Calculations on SiCl(a) → Cl(a) + Si(a) on the TaSi2(10-12) surface terminated by Si with optB88-vdW//rev-vdW-DF2 (remark: the same calculation in rev-vdW-DF2 missed its lab check; DFT didn't follow the whole path) yield an ETS − EIS, with the adsorbed reactant as initial state of 0.70 eV.

Calculations on SiH3SiH2SiH2(ads) → SiH3SiH2(ads) + SiH2(ads) on TiSi(210) (Si termination, cell axes b < c < a) with harmonic transition-state theory on RPBE//rev-vdW-DF2 yield a log10 kb (s⁻¹ per site, unit coverages) at 300 °C of 5.3.

Calculations on phosphorus replacing oxygen in magnesium monoxide (charge 0, spin 1/2, about D3d symmetry, nucleus: O with 6 Mg at 2.06 to 2.15 Å, 3.08 Å from the atom with the most spin, mean of 6 alike) with r²SCAN on HSE06 geometries (remark: in a test radical the isotropic part was over 25% off the all-electron value) yield an isotropic hyperfine interaction with the oxygen-17 nucleus of 2.70 MHz and a ¹⁷O anisotropic HFCC A_aniso (A∥ = A_iso + 2A_aniso) of -0.08 MHz.

Calculations on the reaction H2O* + I* → HI* + OH* on W(110) with harmonic transition-state theory on optB88-vdW//rev-vdW-DF2 (remark: the same calculation in rev-vdW-DF2 missed its lab check on barriers) yield a log10 of the forward rate coefficient in s⁻¹ per surface site at 200 °C, for unit coverages of the reactants of 0.9, a log10 of the forward rate coefficient in s⁻¹ per surface site at 300 °C, for unit coverages of the reactants of 2.8, a log10 of the forward rate coefficient in s⁻¹ per surface site at 400 °C, for unit coverages of the reactants of 4.2 and a log10 kb (s⁻¹ per site, unit coverages) at 300 °C of 11.7.

With DD-r²SCAN, we obtain for Cu on Ge's site in diamond-cubic Ge in Fd-3m (in its lowest form at each charge) (remark: the spin is unsure) a one third of the trace of the isotropic elastic dipole tensor, Tr(P)/3, in the 0 charge state (positive if the defect expands the lattice) of -1.7 eV.

Calculations on an O atom (bonded to 1 In and 2 Ga; 2.40 Å from the defect) at an O vacancy holding two H (charge 0; as two H on metals; the missing O was bonded to 2 In, 1 Ga and 1 Zn; nearest metals In at 1.8 Å, Ga at 2.1 Å, Zn at 2.4 Å, In at 2.4 Å and In at 3.4 Å) in amorphous In-Ga-Zn oxide (In:Ga:Zn = 2:3:1) with r²SCAN (remark: such values missed their lab check; a learned potential made the glass) yield a ¹⁷O C_Q of 4.82 MHz and an asymmetry parameter η of the electric field gradient tensor of 0.52.

Calculations on the gas-phase reaction MoOCl4 + Si(OH)(CH3)(OSiH3)2 → MoO(OSi(CH3)(OSiH3)2)Cl3 + HCl (second reactant: a molecular model of a silanol beside a methyl; surface modeled: a low-k organosilicate) with r²SCAN-D4//ωB97X-D3(BJ) (remark: not checked against measurements; the new group bends back onto the metal, which a surface may not allow) yield a ΔHr(T = 298 K) of -33.2 kJ/mol.

Calculations on the reaction AlH(N(CH3)3)* → Al(N(CH3)3)* + H* on Al-terminated γ-TiAl(110) with optB88-vdW//rev-vdW-DF2 (remark: this method puts whole depositions too far uphill) yield a reaction energy relative to isolated adsorbed species, without coadsorbate interactions of -0.31 eV.

Calculations on the transition state in the aqueous oxidation of the Si-Si bond of Si(OH)3-SiH3 (a cluster model of silicon) by Cl2 (3 further explicit waters, etchant at 1 mol/L, one-step oxidation; at this point: 2 Si-Cl bonds form, Si-Si breaks and Cl-Cl breaks) with ωB97M-V/SMD//B3LYP-D4 yield a Si(central)–Si(leaving) Wiberg index of 0.64, an IAO charge on the central Si atom of 1.62 e, a leaving-silicon IAO charge of 0.29 e and a forming-bond Si–Cl Wiberg index of 0.12.

With rev-vdW-DF2, we obtain for solid Ti(C5H4SiMe3)(C7H7) (C5H4SiMe3 has SMILES C[Si](C)(C)c1cc[cH-]c1, C7H7 has SMILES C1=CC=C[CH-]C=C1) (molecular crystal, space group P21/c, Z = 4 in the primitive cell, hypothetical structure based on the Zr analogue) (remark: this method missed its lab check on differences between like compounds; probably too high, as the crystal has no thermal expansion or disorder) a ΔS_subl (T = 298 K, P = 1 bar) of 220 J/(mol K).

With LC-ωPBE-D3(BJ)/SMD//B3LYP-D4, we obtain for the formation of Ga(OH)3(H2O) and ZnF(OH)(H2O)2 from HF and Zn(OH)(OGa(OH)2(H2O))(H2O)2 in aqueous solution (non-ionized species at 1 mol·L⁻¹ in pure water, solvent not modeled explicitly) (remark: checked against only a few measurements; the continuum hydrates HF too weakly) a free-energy change ΔG from reactants to products at 25 °C of 12.1 kJ/mol.

Calculations on an isolated pair of neutral Ag and Pb atoms (lowest electronic state found, relative to the separate atoms) with scalar-relativistic MP2 (remark: not checked against measurements) yield a potential energy of interaction with the atoms 0.9 Å apart of 516.5 eV, a potential energy of interaction with the atoms 1 Å apart of 328.9 eV and a potential energy of interaction with the atoms 1.1 Å apart of 214.1 eV.